With PBE, we obtain for ErFe2Si2 [I4/mmm] a ρ_calc of 7.56 g cm⁻³, a formation energy ΔEcp relative to the most competing phases of -55 meV/atom and a total density of states (TDOS) at EF of 0.90 per eV per atom.
Calculations on ScFe2Si2 [Pbcm] with PBEsol yield a ρ_calc of 5.56 g cm⁻³.
With r2SCAN, we obtain for Ge5La2Pt3 [Ibam] a ρ_calc of 10.38 g cm⁻³, a formation energy ΔEcp relative to the most competing phases of -5 meV/atom, a cohesive energy of 5.36 eV per atom and a total density of states (TDOS) at EF of 0.31 per eV per atom.
Calculations on CsCu2NbS4 [Ama2] with PBE yield a ρ_calc of 3.75 g cm⁻³, a formation energy ΔEcp relative to the most competing phases of -93 meV/atom and a cohesive energy of 4.28 eV per atom.
With r2SCAN, we obtain for B2CoMn [P21/m] a ρ_calc of 7.01 g cm⁻³, a cohesive energy of 5.39 eV per atom and a total density of states (TDOS) at EF of 0.382 per eV per atom.
Calculations on FeO8RbSe2 [P-3] with r²SCAN+U yield a ρ_calc of 3.79 g cm⁻³.
Calculations on full-Heusler Ga2LiRh with r2SCAN yield a ρ_calc of 7.64 g cm⁻³, a formation energy ΔEcp relative to the most competing phases of -9 meV/atom, a cohesive energy of 3.75 eV per atom and a total density of states (TDOS) at EF of 0.34 per eV per atom.
In experiments on SeSn (Pnma), the density is 6.179 g/cm³. With vdW-DF-cx, we obtain for SeSn [P3m1] a ρ_calc of 5.79 g cm⁻³, a formation energy ΔEcp relative to the most competing phases of 103 meV/atom and a total density of states (TDOS) at EF of 0.11 per eV per atom.
Calculations on CuGa3Nd [I4mm] with r2SCAN yield a ρ_calc of 7.54 g cm⁻³, a formation energy ΔEcp relative to the most competing phases of -38 meV/atom and a total density of states (TDOS) at EF of 0.28 per eV per atom.
Measurements on AlH3O3 (P21/c) find a cohesive energy of 716.42 kcal/mol, or 4.4381 eV per atom (enthalpy of atomisation at 298.15 K). Measurements on AlH3O3 (gibbsite, P21/c) find a density of 2.42 g/cm³ (X-ray density). Calculations on AlH3O3 [Cm] with r²SCAN+rVV10 yield a ρ_calc of 2.59 g cm⁻³, a formation energy ΔEcp relative to the most competing phases of 18 meV/atom and a cohesive energy of 4.67 eV per atom.
With r2SCAN, we obtain for CEuO3 [Pnma] a ρ_calc of 5.49 g cm⁻³, a formation energy ΔEcp relative to the most competing phases of -48 meV/atom and a cohesive energy of 6.06 eV per atom.
With r2SCAN, we obtain for Cl4CrK2 [P21/c] a ρ_calc of 2.32 g cm⁻³, a formation energy ΔEcp relative to the most competing phases of 8 meV/atom and a cohesive energy of 3.38 eV per atom.
As measured, NSm (Fm-3m) has a density of 8.495 g/cm³ (NaCl type). With r²SCAN+rVV10, we obtain for NSm [Fm-3m] a ρ_calc of 8.53 g cm⁻³.
Calculations on Ga2Ni3Sr [P6/mmm] with r2SCAN yield a ρ_calc of 7.14 g cm⁻³, a formation energy ΔEcp relative to the most competing phases of -14 meV/atom, a cohesive energy of 3.96 eV per atom and a total density of states (TDOS) at EF of 0.25 per eV per atom.
Calculations on LiRu2Sn [Fm-3m] with r2SCAN yield a ρ_calc of 9.23 g cm⁻³, a formation energy ΔEcp relative to the most competing phases of 254 meV/atom, a cohesive energy of 4.29 eV per atom and a total density of states (TDOS) at EF of 1.02 per eV per atom.
With PBE, we obtain for B2O8V3 [C2/m] a ρ_calc of 4.47 g cm⁻³ and a cohesive energy of 6.32 eV per atom.